Computed values

When the reaction O-H* + MoO2Cl2 → O-MoO2Cl* + HCl at a full inhibitor layer of methanesulfonic acid (bound by MeSO3H + OH* → CH3SO3* + H2O; 3.4 per nm²), less one molecule per cell, on a-SiO2 with an OH site density of 4.1 sites/nm² (1.45 nm² cell) is calculated with optB88-vdW//r²SCAN+rVV10 (remark: not checked against measurements; one patch of a glass that a learned potential made; the slab has a lower form), the transition-state energy (relative to the separated reactants) is 0.22 eV, the activation barrier (from the adsorbed state) is 1.05 eV, the reaction energy (from the separated reactants to the adsorbed products) is 0.19 eV and the reaction energy (from the separated reactants to the separated products) is -0.11 eV.
When the dissociation of adsorbed WOCl into adsorbed WCl and O on W(110) is calculated with harmonic transition-state theory on RPBE//rev-vdW-DF2, the log10 of the forward rate constant in s⁻¹ (200 °C) is 4.1, the log10 of the forward rate constant in s⁻¹ (300 °C) is 5.7, the log10 of the forward rate constant in s⁻¹ (400 °C) is 6.9 and the log10 of the backward rate constant in s⁻¹ (300 °C, per site at unit coverages) is 4.4.
When an O atom (bonded to 2 Zr at 2.03 to 2.09 Å and 1 Hf at 2.05 Å; 3.8 Å into the orthorhombic Hf0.5Zr0.5O2 from the electrode's outer plane that the polarization points away from) in a stack of TiN(111)–orthorhombic Hf0.5Zr0.5O2–TiN(111) sandwich structure with its oxygen content raised by 5.6 atoms/nm² is calculated with LAK ΔSCF on r²SCAN geometries (remark: atoms' shifts narrowly missed their lab check; one small model of the interface; the oxide has a head-to-head domain wall; the shift's zero is unsure by a few tenths of an eV), the core-level O 1s binding-energy shift (relative to the mean line 3 to 5.5 Å from the metal in the orthorhombic Hf0.5Zr0.5O2) is -0.50 eV.
When the CH3C(CH)C(CH2)CH3 + O → CH3C(CH)C(CH)CH3 + OH reaction with all species adsorbed on Ru(10-11) is calculated with RPBE//rev-vdW-DF2, the activation barrier from the separately adsorbed reactants is 1.26 eV.
When IrH(PF3)4 adsorbed on Si-terminated IrSi(011) (axes b < a < c) precovered with 5.1 Cl per nm² (1.57 nm² cell) is calculated with rev-vdW-DF2, the net Bader charge on the adsorbate is -0.03 e, the work function change on adsorption is 0.06 eV and the highest harmonic wavenumber of the adsorbate is 2067 cm-1.
We ran PBE0-D3(BJ) on r²SCAN+rVV10 geometries on one Kr atom in organosilicate glass (SiCOH) with CH2 as a quarter of its bridges (modelled as Si32C16O48H32) (at one cell's bottleneck, in a ring of 10 Si, 3 C and 7 O atoms, centred 1.6 Å from the nearest atom of the undisturbed glass, closest contact Kr to H 2.42 Å) (remark: not checked against measurements; the glass is a bond-switching model) and found that its barrier to permeation (highest point of the easiest path through the glass, relative to the free gas) is 1.41 eV and its barrier to diffusion (highest point of the easiest path through the glass, relative to the lowest site) is 1.73 eV.
When H_i in an W(110)/a-Al2O3/W(110) stack (1.1 Å from the electrode's outer plane at interface 1, 8.8×10¹³ per cm²) is calculated with GGA-PBEsol (remark: one site in one model; another form of the defect shifts it differently; only its sign was checked against measurements), the shift of the electron barrier (positive if the effective work function rises) is -0.14 eV.
We ran ωB97M-V//ωB97X-D3(BJ) on RhH2F → RhHF + H (gas phase) (remark: not checked against measurements; a species has a lower, rearranged form) and found that its bond dissociation energy at 0 K is 2.69 eV.
We ran GGA-PBEsol on a 6-atom Rh cluster on bare θ-TaN(0001), ending in Ta (lowest form found, unreacted with the surface) (remark: the same calculation in r2SCAN+rVV10 missed its lab check; a larger cell may hold a lower, longer shape) and found that its binding energy per atom against isolated adatoms (positive if bound) is -0.01 eV, its energy to detach one atom as an isolated adatom is 0.03 eV, its energy per atom relative to the bulk metal is -0.84 eV, its binding energy per atom against free atoms (positive if bound) is 7.52 eV, its energy to split into adsorbed clusters of 4 and 2 atoms is 0.15 eV and its energy to split into adsorbed clusters of 3 and 3 atoms is 0.06 eV.
We ran r²SCAN on r²SCAN+rVV10 geometries on an O atom (in OH; bonded to H, and to C of the surface) of reacted atomic O (turned into OH (with H from the slab, on C)) on H-terminated 4H-SiC(000-1) (one H per surface C) (coverage 1.02 per nm²) (remark: other products may be lower) and found that its Bader charge of O (ground state) is -1.13 e, its Bader charge of O (with the core hole, counting its charge) is -0.72 e and its adsorbate's gain of Bader electrons with the core hole (which overstates the charge transfer) is 0.36.
When an isolated neutral Mn–As atom pair (lowest electronic state found, head-on collision, by centre-of-mass energy) is calculated with scalar-relativistic MP2 (remark: not checked against measurements; less sure, as one determinant describes the pair poorly), the distance of closest approach (at 30 eV) is 1.282 Å and the distance of closest approach (at 100 eV) is 1.012 Å.
When an O atom (bonded to 2 In and 1 Ga; 3.14 Å from the defect) at an O vacancy holding one H (charge +1; as H on metal; the missing O was bonded to 1 In, 1 Ga and 1 Zn; nearest metals Zn at 2.0 Å, Ga at 2.0 Å, In at 2.5 Å, Ga at 2.7 Å and Ga at 3.1 Å) in a-InGaZnO4 is calculated with LAK on r²SCAN geometries (remark: such values missed their lab check; a learned potential made the glass), the quadrupole coupling C_Q of ¹⁷O is 5.23 MHz.
We ran DD-RSH-CAM on Au at a substitutional site in cubic diamond (C) and found that its zero phonon line (hole capture at charge -1) is 3.69 eV, its relaxation energy (hole capture at charge -1) is 0.20 eV, its mean phonon energy (hole capture at charge -1) is 94 meV, its classical barrier to nonradiative capture (hole capture at charge -1) is 15.06 eV, its emission peak if radiative (hole capture at charge -1) is 3.49 eV and its emission width at 300 K (hole capture at charge -1) is 0.33 eV.
When Ge incorporated on the Sn sublattice in rutile SnO2 [No. 136] (neutral, 1e20 defects/cm³) is calculated with PBEsol (partly with r²SCAN force constants) + T-matrix and Boltzmann transport (remark: the same calculation in r2SCAN missed its lab check), the mean phonon-defect scattering rate from the mass change alone (1.5 THz) is 0.14 ns⁻¹, the mean phonon-defect scattering rate from the mass change alone (2 THz) is 0.52 ns⁻¹, the mean phonon-defect scattering rate from the mass change alone (3 THz) is 4.6 ns⁻¹, the mean phonon-defect scattering rate from the mass change alone (4 THz) is 18 ns⁻¹, the mean phonon-defect scattering rate from the mass change alone (6 THz) is 18 ns⁻¹ and the mean phonon-defect scattering rate from the mass change alone (8 THz) is 30 ns⁻¹.
We ran r²SCAN-D4//ωB97X-D3(BJ) on gaseous ZnH2 (name: zinc dihydride) (remark: not checked against measurements) and found that its vertical ionization energy is 10.68 eV and its adiabatic ionization energy is 10.46 eV.
We ran scalar-relativistic r²SCAN on an isolated neutral Sn–Cs atom pair (lowest electronic state found, spin-unrestricted) and found that its expectation value of S² (1.4 Å apart) is 0.76, its expectation value of S² (1.5 Å apart) is 0.76, its expectation value of S² (1.6 Å apart) is 0.76, its expectation value of S² (1.8 Å apart) is 0.76, its expectation value of S² (2 Å apart) is 0.76 and its expectation value of S² (2.2 Å apart) is 0.76.
We ran ωB97X-D3(BJ) on the gas-phase Ir(CH2CHCH2)(CO)3···Al(CH3)3 adduct formed prior to ligand exchange to Ir(CH3)(CO)3 and Al(CH2CHCH2)(CH3)2 (singlet) and found that its entropy at 298 K and 1 bar relative to the separated reactants is -192.2 J/(mol K) and its total Hirshfeld charge on the first reactant's atoms is 0.36 e.
We ran optB88-vdW//rev-vdW-DF2 on the (213) facet of Al3Nb [No. 139] (outer planes as cut: Al/Al/Al/Nb at depths of 0.0/0.4/0.7/1.1 Å, axes: 3.8 × 3.8 × 8.6 Å) (remark: not checked against measurements) and found that its work function is 4.40 eV.
When a carbon dangling bond (three silicon neighbors) with added hydrogen near the interface between SiO2 and the polar faces of 4H-SiC (model 2) (1.0 Å into the 4H-SiC from interface 2, the C face, (000-1), of 4H-SiC against SiO2) is calculated with r2SCAN meta-GGA (remark: one site in one model; this method missed its lab check), the C-H bond length (charge state 0) is 1.095 Å, the harmonic C-H stretch wavenumber (charge state 0) is 3050 cm-1, the anharmonic C-H stretch wavenumber (charge state 0) is 2931 cm-1, the harmonic C-D stretch wavenumber (charge state 0) is 2239 cm-1 and the anharmonic C-D stretch wavenumber (charge state 0) is 2174 cm-1.
When WSi2 [No. 139] (C11b structure, in uniaxial strain normal to (100), lateral lattice held) is calculated with r2SCAN meta-GGA (remark: past the first instability in r2SCAN), the in-plane normal stress (along [010], at the highest stress, positive in tension) is 15.7 GPa, the in-plane normal stress (perpendicular to [010] in the plane, at the highest stress, positive in tension) is 11.2 GPa, the shortest Si-Si distance (among the unstrained crystal's neighbours, at the highest stress) is 2.52 Å, the longest Si-Si distance (among the unstrained crystal's neighbours, at the highest stress) is 2.87 Å, the shortest W-Si distance (among the unstrained crystal's neighbours, at the highest stress) is 2.64 Å and the longest W-Si distance (among the unstrained crystal's neighbours, at the highest stress) is 2.82 Å.
We ran DD-PBE0 on HSE06 geometries on Pd at a substitutional site in Si-I (charge -1, spin 1/2, about C1 symmetry, nucleus: Pd with 4 Si at 2.31 to 2.36 Å, part of the defect and with the most spin) (remark: not the lowest state that a search found; the ground state is unsure) and found that its net spin on the atom (in its Voronoi cell) is 0.203 electrons.
When the reaction [C2H3O2]* + MoF6 → F* + [C2H3O2]MoF5 at a full inhibitor layer of acetic acid (bound by AcOH + NH2* → C2H3O2* + NH3; 4.3 per nm²), less one molecule per cell, on a-Si3N4 surface bearing 4.3 NH2 groups and 4.3 NH groups per nm² (1.16 nm² cell, gas at 10 Pa) is calculated with transition-state theory on rev-vdW-DF2//r²SCAN+rVV10 (remark: not checked against measurements; a higher saddle may lie on the way; an unconfirmed saddle; its edge-sharing tetrahedra may be unusually reactive; one patch of a glass that a learned potential made; the by-product is still bonded; the slab has a lower form; with estimated vibrations), the log10 of the net rate per site in s⁻¹, ignoring competing reactions (250 °C) is -7.5, the log10 of the net rate per site in s⁻¹, ignoring competing reactions (400 °C) is -5.9 and the log10 of the net rate per site in s⁻¹, ignoring competing reactions (550 °C) is -4.8.
We ran r²SCAN+rVV10//rev-vdW-DF2 on the reaction Al(EtCp)Cl* → AlCl* + (EtCp)* on Al/Co-terminated CoAl(110) (remark: the same calculation in rev-vdW-DF2 missed its lab check; the slab's lower magnetic state isn't used) and found that its activation barrier from the adsorbed reactant is 0.70 eV.
When an additional iridium atom in the amorphous SiO2 matrix (charge 0, mean over cells' lowest sites) is calculated with PBEsol on r²SCAN geometries (remark: not checked against measurements; a learned potential made the glass), the solution energy (against bulk Ir) is 5.24 eV and the solution energy (against a free Ir atom) is -3.14 eV.